At the HSE06 hybrid DFT level, an Au_i center in monoclinic hafnium dioxide (P21/c, No. 14) (charge +2, spin 1/2, about Ci symmetry, nucleus: O with 1 Au at 2.09 Å and 3 Hf at 2.13 to 2.26 Å, 2.09 Å from the atom with the most spin, mean of 2 alike) (remark: this charge is never the stable one) shows a ¹⁷O A-tensor eigenvalue of smallest magnitude of -14.3 MHz, a ¹⁷O principal hyperfine coupling constant (middle by magnitude) of -14.5 MHz, a ¹⁷O HFC principal value A_ii (greatest in magnitude) of -86.5 MHz and a core contribution to the ¹⁷O Fermi contact term of 20.2 MHz.
According to r2SCAN meta-GGA, the F-43m GaAs host with zinc incorporated at 3.12% of the gallium lattice positions (6.9×10²⁰ cm⁻³) (periodically doped with neutral impurities, r2SCAN cell parameters from before doping, excluding SOC) (remark: not checked against measurements) has a L-valley energy relative to the conduction band minimum in the undoped host of 0.409 eV and a doping-induced shift of the L valley relative to the conduction band edge of 0.001 eV.
At the PBEsol on rescaled r²SCAN geometries level, a free-standing 1.86 nm thick (111) film of NiSi2 (Fm-3m) (18 atomic layers, both faces Si-terminated and cut 0.78 Å above the next Ni layer) shows a DOS at E_F of 0.336 states/(eV atom).
According to B2GP-PLYP-D3(BJ)//ωB97X-D3(BJ), Rh(CO)2⁺ formation from gas-phase RhCl(CO)2 (e⁻ + RhCl(CO)2 → Rh(CO)2⁺ + Cl + 2e⁻) (remark: not checked against measurements; a ground state's spin is unsure) has a thermodynamic energy threshold E_thr at 0 K of 11.62 eV.
At the HSE06 hybrid DFT level, Mo on Se's site beside a vacancy of Se in the same plane in free-standing monolayer 2H-MoSe2 (remark: the spin is unsure; may be a broken-symmetry spin state; such sites, shapes and spins missed their lab check) shows a net spin polarization N_↑ − N_↓ in the 0 charge state of 0.0 μ_B.
According to r2SCAN meta-GGA, S_Si at the (131) twin boundary in C54 TiSi2 (Γ = 1/0.73 atoms/nm², orthorhombic axes labelled so that a < b < c) (remark: not checked against measurements) has a ΔE_seg for the lowest-energy segregation site, bulk TiSi2 substitutional reference (negative = attractive) of -0.26 eV.
At the HSE06 ΔSCF on r²SCAN geometries level, a Zn atom (neighbours O at 1.96, 2.03 and 2.03 Å; H at 1.65 Å; nearest metal Zn at 2.77 Å; 1.65 Å from the defect) at interstitial H (charge -1; as H on metal; nearest metals Zn at 1.6 Å, Zn at 1.8 Å, Zn at 2.6 Å, Ga at 2.9 Å and Zn at 3.2 Å) in amorphous ternary oxide containing gallium and zinc in a mole ratio of 1 to 5 (remark: not checked against measurements; a learned potential made the glass; usually not the lowest form at this charge; without the cell's charged background, about 0.2 eV higher per unit of positive charge) shows a Zn 2p binding energy relative to the average for zinc in the defect-free film of 0.16 eV.
At the HSE06 on r²SCAN geometries level, the metal atom (of those within 4 Å) whose 1s level changes most at an O vacancy (charge +2) in amorphous InGaZnO4 of low density (5.24 g/cm³) (remark: such values missed their lab check, which had only other elements; a learned potential made the glass; some sites aren't minima in HSE06; some sites include a lasting rearrangement of the glass) shows a ¹¹⁵In C_Q magnitude (mean of 5 In sites) of 414 MHz, a lowest absolute value of C_Q(¹¹⁵In) across 5 sites occupied by indium of 302 MHz, a ¹¹⁵In C_Q magnitude (max. of 5 In sites) of 703 MHz and a SD (1σ) of abs(C_Q) for ¹¹⁵In over 5 In sites of 166 MHz.
According to HSE06 hybrid DFT, an As_Ge center in rutile germanium oxide (lowest-energy structure taken separately for each charge) (remark: not checked against measurements) has a Fermi level above E_V at which the stable charge state changes between +1 and -1, for a hydrostatic volume change of -1.5% of 3.800 eV, a Fermi level above E_V at which the stable charge state changes between +1 and -1, for a hydrostatic volume change of +1.5% of 3.531 eV, a defect level E(+1/-1) − E_v, (001) biaxial strain of -2% of 3.876 eV, a defect level E(+1/-1) − E_v, (001) biaxial strain of +2% of 3.524 eV, a (+1/-1) charge transition level above the VBM at -1% strain under uniaxial stress along [100] of 3.692 eV and a (+1/-1) charge transition level above the VBM at +1% strain under uniaxial stress along [100] of 3.643 eV.
According to DFT-LDA, Mg-doped m-Hf0.5Zr0.5O2 (P21/c), 9.38 cat% Mg, with 4.69% compensating O vacancies (relaxed lattice parameters and positions (zero stress), one Zr15Hf14Mg3O61 SQS, no configurational averaging) (remark: not checked against measurements) has a ΔE relative to the polar Pca2_1 phase of -37.0 meV per formula unit.
At the scalar-relativistic MP2 level, an isolated system of one neutral niobium atom and one neutral bismuth atom (lowest electronic state found, relative to the separated-atom limit) (remark: not checked against measurements; lacks spin-orbit coupling, which matters here; less sure, as one determinant describes the pair poorly) shows an interaction potential at an internuclear distance of 1.5 Å of 40.68 eV.
At the DFT (PBEsol) level, monoclinic Hf0.5Zr0.5O2, space group P21/c, with Ce substituted on 12.5% of the cation sublattice (in-plane lattice fixed to the polar phase's (001) plane at 0% biaxial strain, most stable orientation of this phase, one Hf14Zr14Ce4O64 special quasirandom structure) (remark: not checked against measurements) shows a direction-averaged clamped-strain static permittivity of 21.2, a static permittivity normal to the film at fixed strain, with its long axis along the film's normal and its twofold axis in the film's plane of 18.1, a mean electronic dielectric constant of 5.45, a lowest eigenvalue of the clamped static dielectric tensor of 17.8, an intermediate principal static dielectric constant at constant strain of 22.3 and a largest principal static dielectric constant at fixed strain of 23.4.
According to harmonic transition-state theory on rev-vdW-DF2, splitting of chemisorbed SiF3CH3 into adsorbed SiF2CH3 and a fluorine adatom on Si-terminated TaSi2(10-12) (remark: this method missed its lab check on barriers) has a log10(k_1/s⁻¹), forward step, T = 200 °C of 2.9, a log10(k_1/s⁻¹), forward step, T = 300 °C of 4.4, a log10(k_1/s⁻¹), forward step, T = 400 °C of 5.5, a base-10 logarithm of the per-site reverse rate constant in s⁻¹ at 300 °C and unit coverages of 5.2 and a log₁₀ of the surface reaction probability per collision from the gas phase at 300 °C of -8.5.
According to r2SCAN meta-GGA, Pca2₁ HfO2 with 6.25% Ti on the cation sites (no applied stress, random alloy modelled by one Hf30Ti2O64 SQS, single-domain, axis convention: 1 the longest axis, 3 parallel to P on the fluorite-referenced branch) (remark: not checked against measurements) has a stress-form piezoelectric constant (e33) of -1.60 C/m2, a stress-form piezoelectric constant (e31) of -2.78 C/m2, a stress-form piezoelectric constant (e32) of -1.92 C/m2, a stress-form piezoelectric constant (e15) of -0.51 C/m2 and a stress-form piezoelectric constant (e24) of 0.59 C/m2.
According to RPBE//rev-vdW-DF2, the (111) surface plane of orthorhombic titanium monosilicide (Pnma, No. 62) (outer planes as cut: Ti/Si/Ti/Si at depths of 0.0/0.3/0.4/1.0 Å, axes: 6.5 × 3.6 × 5.0 Å) (remark: not checked against measurements) has a WF of 3.61 eV.
At the PBEsol at r²SCAN's lattice level, C on Si's site next to interstitial Li in alpha-quartz SiO2 (P3221) (charge +1, C2 symmetry, local vibrational mode: the highest of 3, in a phonon gap) (remark: its lab check passed, but had no case like this) shows an ω_harm of 974 cm-1.
According to scalar-relativistic r²SCAN, an isolated pair of neutral Ca and Mo atoms (lowest electronic state found) has an E(next) − E(lowest) for the electron configurations found at R = 0.3 Å of 0.58 eV, an E(next) − E(lowest) for the electron configurations found at R = 0.35 Å of 0.67 eV, an E(next) − E(lowest) for the electron configurations found at R = 0.4 Å of 0.63 eV, an E(next) − E(lowest) for the electron configurations found at R = 0.45 Å of 0.14 eV, an E(next) − E(lowest) for the electron configurations found at R = 1 Å of 0.29 eV and an E(next) − E(lowest) for the electron configurations found at R = 1.1 Å of 0.44 eV.
At the LC-ωPBE-D3(BJ)/SMD//B3LYP-D4 with no outer waters and a literature proton hydration energy level, SbCl(OH)3- + Cl- + H+ = SbCl2(OH)2- + H2O (aqueous) (remark: not checked against measurements, and ωB97M-V/SMD's mean absolute error on binding constants is 8.1 log units) shows a log K at 25 °C of 11.5.
At the r²SCAN + defect scattering theory level, a Co_Al center in cubic rhodium aluminide (Pm-3m, No. 221) (remark: not checked against measurements; may not be converged with the cell's size; the functionals differ widely) shows a residual resistivity per atomic percent in the dilute limit of 6.15 μΩ cm per at.%.
According to ωB97M-V//ωB97X-D3(BJ), gas-phase GeBr2I2 fragmenting into GeBr2I and atomic iodine (remark: not checked against measurements) has a bond dissociation energy at 0 K of 2.27 eV.
At the transition-state theory on r²SCAN+rVV10 level, the reaction O-[C3H9Si]* + MoO2Cl2 → O-MoO2Cl* + [C3H9Si]Cl at a full inhibitor layer of (dimethylamino)trimethylsilane (bound by SiMe3(NMe2) + H* → SiC3H9* + C2H7N; 3.0 per nm²), less one molecule per cell, on m-ZrO2(-111) hydroxylated with 4.5 bridging OH nm⁻² (A = 1.33 nm², P = 10 Pa) (remark: not checked against measurements; with estimated vibrations) shows a log10 of the net rate per site in s⁻¹ at 250 °C, ignoring competing reactions of 0.1, a log10 of the net rate per site in s⁻¹ at 400 °C, ignoring competing reactions of 2.4 and a log10 of the net rate per site in s⁻¹ at 550 °C, ignoring competing reactions of 1.8.
According to r²SCAN+rVV10//rev-vdW-DF2, the formation of CH3C(CH2)(CH3)NH2* and H* from (CH3)3CNH2* on the Ru(0001) slab with EtCp preadsorbed at a surface density of 1.9 nm⁻² (slab cell with a surface area of 1.59 nm²) (remark: the same calculation in rev-vdW-DF2 missed its lab check on clean surfaces' barriers) has a transition-state energy relative to the adsorbed reactant of 0.69 eV.
At the harmonic transition-state theory on optB88-vdW//rev-vdW-DF2 level, the reaction Al(CH3)(Cp)* → Al(CH3)* + (Cp)* on Al/Ni-terminated NiAl(110) (remark: the same calculation in rev-vdW-DF2 missed its lab check on barriers; the saddle is mainly another motion than the bond's breaking) shows a log10(k_1/s⁻¹), forward step, T = 200 °C of 8.6, a log10(k_1/s⁻¹), forward step, T = 300 °C of 9.1, a log10(k_1/s⁻¹), forward step, T = 400 °C of 9.5 and a base-10 logarithm of the per-site reverse rate constant in s⁻¹ at 300 °C and unit coverages of 9.9.
According to DFT (PBEsol), the band of the twist of SiH2 bonded to two Ge (one mode per cell) at the reacting site after the step SiH2(g) → SiH2* (at neighbouring atoms of two dimers in one row (bare Ge and bare Ge)) on Si(001)-2×1 surface without adsorbates (2.4 nm² per periodic cell) (remark: not checked against measurements; the product may have lower forms) has a per-cell infrared absorption intensity for light polarized normal to the surface of 0.0 km/mol.